First-principles data

orthorhombic NpV₂PoO₈ in Imm2
functional: r2SCAN
net magnetic moment: 0.42 μB per atom

hexagonal Ti₆BAs₂ in P6̄2m
functional: r2SCAN
net magnetic moment: 0.00 μB per atom

trigonal Mg(OH)₂ in P31m
functional: r2SCAN+rVV10
net magnetic moment: 0.00 μB per atom

trigonal Ba₃PtI₄ in P3̄m1
functional: rev-vdW-DF2
net magnetic moment: 0.00 μB per atom

La2O2(CN2) in P-3m1
functional: PBE
net magnetic moment: 0.00 μB per atom

Si5B2S in I-42m
functional: PBE
net magnetic moment: 0.00 μB per atom

hexagonal WC
functional: PBE
net magnetic moment: 0.00 μB per atom

cubic Yb₂CdPb in Fm3̄m
functional: r2SCAN
net magnetic moment: 0.00 μB per atom

trigonal Cr₃Si₁₁O₁₆Se₉ in P3̄m1
functional: r2SCAN+rVV10
net magnetic moment: 0.00 μB per atom

CsRb2Au7 in Amm2
functional: r2SCAN
net magnetic moment: 0.00 μB per atom

tetragonal BaLa₂PtO₅ in P4/mbm
functional: r2SCAN
net magnetic moment: 0.00 μB per atom

tetragonal SrFeO₄ in I4₁/a
functional: r2SCAN+U+rVV10
net magnetic moment: 0.00 μB per atom

monoclinic Na₃ScI₂Br₄ in P2₁/c
functional: r2SCAN+rVV10
net magnetic moment: 0.00 μB per atom

trigonal LiMn₂F₆ in P321
functional: r2SCAN+U
net magnetic moment: 1.00 μB per atom

TlTe in I4/mcm
functional: PBE
net magnetic moment: 0.00 μB per atom

trigonal KNa₅O₃ in P3m1
functional: PBE
net magnetic moment: 0.00 μB per atom

orthorhombic MnS₃ in Pnnm
functional: PBE
net magnetic moment: 0.00 μB per atom

rhombohedral RbVF₆ in R3̄m
functional: PBE
net magnetic moment: 0.00 μB per atom

monoclinic Fe₂TiO₄ in C2/m
functional: r2SCAN+U
net magnetic moment: 1.14 μB per atom
lab value: Fe2TiO4 (ulvöspinel, Fd-3m): saturation moment per atom = 0.029 μB (in a saturating field, approximate; weak net moment of a nominal antiferromagnet)

orthorhombic Li₂TiO₃ in Fddd
functional: r2SCAN
net magnetic moment: 0.00 μB per atom

rhombohedral Li₄Co₅O₁₀ in R3̄m
functional: r2SCAN
remark: the magnetic order is undecided
net magnetic moment: 0.00 μB per atom

tetragonal GdBi₂O₄F in I4̄m2
functional: r2SCAN
net magnetic moment: 0.00 μB per atom

monoclinic HSi₂O₃F in C2
functional: r2SCAN
net magnetic moment: 0.00 μB per atom

cubic Au₄In₇ in P4̄3m
functional: r2SCAN
net magnetic moment: 0.00 μB per atom

cubic La₂BeNiO₆ in Fm3̄m
functional: r2SCAN
net magnetic moment: 0.00 μB per atom

orthorhombic V₉Ir₃Si₄ in Pmm2
functional: r2SCAN
net magnetic moment: 0.00 μB per atom

monoclinic K₂LaBiSe₄ in P2/m
functional: r2SCAN+rVV10
net magnetic moment: 0.00 μB per atom

cubic LiYb₂Pb in Fm3̄m
functional: r2SCAN
net magnetic moment: 0.00 μB per atom

Y2Cr3O12 in R32
functional: r2SCAN+U
net magnetic moment: 0.00 μB per atom

alpha-Sr2VO4 in I4/mmm
functional: PBE+U
net magnetic moment: 0.00 μB per atom

monoclinic RbFeCl₄ in P2₁/m
functional: r2SCAN+U+rVV10
remark: the magnetic order is undecided
net magnetic moment: 0.00 μB per atom

orthorhombic Ba(ClO₄)₂ in Fddd
functional: r2SCAN+rVV10
net magnetic moment: 0.00 μB per atom